DFT results

compound  symmetry  system  functional  VBM depth below vacuum [eV]
GeTe  Pnma  (100) surface, 6.0 Å film  PBE  4.20
trigonal Al₆As₅P  P31m, no. 157  (101̄0) face, 6.0 Å thin film  PBE  5.49